Simulation summary

gas-phase dissociative ionization e⁻ + dioxane → C4H7O2 (SMILES [CH]1COCCO1) + H⁺ + 2 e⁻, parent molecule: 1,4-dioxane
functional: ωB97M-V//ωB97X-D3(BJ)
thermochemical threshold energy at 0 K: 17.54 eV

gas-phase dissociative ionization e⁻ + AlMe2Ph → AlMePh⁺ + CH3 + 2 e⁻
functional: B2GP-PLYP-D3(BJ)//ωB97X-D3(BJ)
remark: not checked against measurements
thermochemical threshold energy at 0 K: 9.51 eV

gas-phase ion-pair formation e⁻ + AlMe(OtBu) → Al(OtBu)⁺ + CH3⁻ + e⁻
functional: CCSD(T)//ωB97X-D3(BJ)
remark: not checked against measurements
thermochemical threshold energy at 0 K: 9.80 eV

the gas-phase dissociative ionization e⁻ + ReF → Re + F⁺ + 2 e⁻
functional: ωB97M-V//ωB97X-D3(BJ)
remark: not checked against measurements; includes a large, rough spin-orbit shift; a ground state's spin is unsure
thermochemical threshold energy at 0 K: 21.91 eV

gas-phase dissociative ionization e⁻ + SnCl3(NMe2) → SnCl3⁺ + NMe2 + 2 e⁻
functional: PBE0-D3(BJ)//ωB97X-D3(BJ)
remark: not checked against measurements
thermochemical threshold energy at 0 K: 11.02 eV

the gas-phase dissociative ionization e⁻ + PH2(NEtMe) → PH(NEtMe)⁺ + H + 2 e⁻
functional: ωB97M-V//ωB97X-D3(BJ)
remark: not checked against measurements
thermochemical threshold energy at 0 K: 9.66 eV

appearance of O⁺ from gaseous VOCl3 under electron impact (co-products: VCl3 + 2 e⁻)
functional: ωB97M-V//ωB97X-D3(BJ)
remark: not checked against measurements; unsure, as CCSD(T) disagrees
thermochemical threshold energy at 0 K: 18.85 eV

appearance of I⁺ from gaseous FeI2(CO) under electron impact (co-products: FeI(CO) + 2 e⁻)
functional: PBE0-D3(BJ)//ωB97X-D3(BJ)
remark: not checked against measurements; includes a large, rough spin-orbit shift
thermochemical threshold energy at 0 K: 12.58 eV